In2TeSe in No. 160 | PBEsol+D3(BJ) (remark: doubtful: the gap is so narrow that the bands may be inverted) | electron effective mass: 0.07 m_e
Ni4Ti3Al in No. 229 | EAM (force field) (remark: without LO-TO splitting) | highest zone-center phonon: 310 cm-1
Fe5Pd2PtNi2 in No. 99 | r2SCAN meta-GGA | formation energy: -0.13 eV/atom
wurtzite GaN in No. 186 | DFT (PBEsol) | calculated band gap: 1.90 eV [measured: band gap = 3.4 eV (hexagonal)]
PbSn in No. 119 | DFT (PBE) | volume: 30.6 Å³/atom
LuTaO4 in I-4m2 | DFT (PBEsol) (remark: doubtful) | electron effective mass: 0.48 m_e
GeGa2Te4 in No. 119 | SCAN | density of states within about 0.2 eV of the Fermi level: 0.544 states/eV per atom
NiIn4AuSn4 in No. 5 | DFT (PBE) (remark: doubtful) | density of states within about 0.2 eV of the Fermi level: 0.302 states/eV per atom